Computed values

MACE-MPA-0 (machine-learned potential) predicts that the (110) surface of Ir-Ni-Cu compound IrNi2Cu [Pmmm, No. 47] (thickness t = 6.4 Å) has a surface energy per unit area of 1.77 J/m². vdW-DF-C09 predicts that Te incorporated on the P sublattice (Te_P) in gallium phosphide (1/27 substitution) has a computed max. energy gap near EF of 1.535 eV and a computed ε(lowest unoccupied) − ε(highest occupied) of 0.000 eV. In experiments on undoped GaP (zincblende, F-43m), the band gap is 2.3 eV (300 K). HSEsol predicts that the (11-20) surface of InGaPAs [P3m1, No. 156] (thickness t = 6.1 Å) has a computed direct band gap of 2.041 eV. DFT-HSE06 gives Nb incorporated on the Ti sublattice (Nb_Ti) in hafnium titanium sulfide (HfTiS4) [P-3m1, No. 164] (1/4 substitution) (remark: doubtful) a computed max. energy gap near EF of 0.418 eV, a net μ_spin per cell of 1 Bohr magnetons and a largest atomic spin magnetic moment of 0.441 Bohr magnetons. SCAN gives IrCo2Ni [P3m1] a N(E) within ~0.4 eV of EF of 0.891 states/eV per atom, a spin polarization around the Fermi energy of -46.26 % and a largest atomic spin magnetic moment of 2.060 Bohr magnetons. DFT (LDA) gives Ga incorporated on the Si sublattice (Ga_Si) in silicon carbide [I-4m2, No. 119] (biaxial ε∥ = -1.2% on (001), doping level 1/16) (remark: doubtful) a net μ_spin per cell of 0.000 Bohr magnetons and a largest atomic spin magnetic moment of 0.000 Bohr magnetons. WC gives a neutral Se vacancy in Pb3S2Se [P-3m1] (36-atom cell, from the pure elements) (remark: doubtful: it includes the strain energy of another functional's geometry) a ΔEf of 2.15 eV. rev-vdW-DF2 gives boron nitride [Fmm2, No. 42] an electron band mass of 0.47 m_0. DFT-PBEsol predicts that Zr2GeSi3N8 [R-3m, No. 166] has a ρ of 5.215 g/cm³, a mean nearest-neighbour (NN) spacing of 1.949 Å, an a of 5.845 Å, a c-axis lattice parameter of 14.57 Å, a mean bond length at the Ge site for 4-fold coordination of 2.016 Å and a mean bond length at the Zr site for 4-fold coordination of 2.034 Å. DFT-PBE gives gallium niobate [I-4m2, No. 119] a computed electronic band gap of 1.89 eV. DFT-PBEsol gives the (001) surface of beta-bismuth trifluoride (thickness t = 7.6 Å) (remark: doubtful: it includes the strain energy of another functional's geometry) a surface energy per unit area of 0.41 J/m². DFT-PBEsol gives the (110) surface of zinc-blende hafnium carbide [F-43m, No. 216] (thickness t = 7.1 Å) a CBM depth below vacuum of 3.06 eV. SevenNet-0 (machine-learned potential) predicts that the (100) surface of platinum nickel silicide (PtNiSi) [I-4m2, No. 119] (thickness t = 3.9 Å) has a surface energy per unit area of 1.42 J/m². DFT-PBEsol predicts that Rh incorporated on the Ir sublattice (Rh_Ir) in titanium iridium oxide (TiIrO4) [Cmmm, No. 65] (1/4 substitution) has a N(E) within ~0.4 eV of EF of 0.366 states/eV per atom. DFT-PBEsol predicts that Ir4Pt2NiPdSi8 [Cm, No. 8] has a formation energy per atom of -0.74 eV atom⁻¹. DFT (LDA) predicts that the (11-20) surface of CdZnSe2 [P3m1] (8.3 Å film) (remark: doubtful: it includes the strain energy of another functional's geometry) has a surface energy per unit area of 0.45 J/m². DFT-HSE06 predicts that neutral Te on the Ga site (Te_Ga) (site 2 of 3) in a sheet of gallium telluride (periodic cell with 36 atoms) (remark: doubtful) has an ionization potential (IP) of 5.07 eV. DFT-PBEsol predicts that Li substituting for Ag in AgO [P42/mmc] (25% Li) has a c-axis lattice parameter of 5.370 Å, a doped-site bond distance d_avg, averaged over the 4 nearest neighbours of 2.025 Å and a ΔV_atom/V_atom of -8.767 %. DFT-PBEsol gives Cd substituting for Ga (site 2 of 2) in In3Ga2AlN6 [P3m1] (1 in 6) a computed max. energy gap near EF of 0.253 eV and a computed ε(lowest unoccupied) − ε(highest occupied) of 0.000 eV. MACE-MPA-0 (machine-learned potential) gives neutral Ge on the Si site (Ge_Si) in SiGe [P63/mmc, No. 194] (32-atom simulation cell, Ge-rich chemical potentials) a ΔEf of 0.01 eV. DFT-PBE gives a neutral N interstitial (N_i) in tantalum niobium phosphide (TaNbP4) [Cm, No. 8] (periodic cell with 36 atoms) a computed ε(lowest unoccupied) − ε(highest occupied) of 0.000 eV. DFT-r2SCAN predicts that nickel(III) oxide [R-3c, No. 167] has a density of states at the Fermi energy of 0.311 states/eV per atom, a spin polarization around the Fermi energy of 100 % and a largest atomic spin magnetic moment of 0.962 Bohr magnetons. DFT-PBEsol predicts that the (110) surface of L10 CoPt [P4/mmm, No. 123] (thickness t = 5.6 Å) has a computed electronic band gap of 0.00 eV. Experimentally, bulk CoPt (phase not stated) has a band gap of 0 eV (metallic, no gap). r2SCAN+D3(BJ) gives a nanosheet of tin mercury selenide (SnHgSe2) [Cm, No. 8] (1L) a computed direct band gap of 1.735 eV. DFT-PBEsol gives the (001) surface of Fe [Fm-3m] (13.6 Å film) (remark: doubtful) a surface energy per unit area of 2.87 J/m². Experiment gives Fe (δ, Im-3m) a mean surface energy of 1.91 J/m² (at melting point, in argon, zero creep). SevenNet-0 (machine-learned potential) gives La4O4TeSe [P2/m] an atomic volume of 22.0 A^3/atom. PW91 gives vanadium molybdenum germanide (VMoGe4) [P21/m, No. 11] (remark: doubtful: it includes the strain energy of another functional's geometry) a formation energy per atom of -0.13 eV atom⁻¹. rev-vdW-DF2 gives copper tin oxide (CuSnO2) [P4mm, No. 99] (remark: doubtful) a N(E) within ~0.4 eV of EF of 0.382 states/eV per atom. WC predicts that Ag10P2S8I3Cl [Cm] (remark: doubtful) has a mh* (harmonic average over directions) of 1.690 m_0. DFT-PBE predicts that a nanosheet of WSeTe (remark: doubtful) has an ionization potential (IP) of 5.31 eV. revPBE gives the (10-10) surface of wurtzite mercury telluride (thickness t = 12.0 Å) an ionization potential (IP) of 4.74 eV. Experimentally, HgTe (F-43m) has an ionisation energy of 5.5 eV (photoelectric threshold). DFT-r2SCAN gives the (11-20) surface of NbMoCN [P3m1, No. 156] (thickness t = 5.9 Å) (remark: doubtful: it includes the strain energy of another functional's geometry) a surface energy per unit area of 2.39 J/m².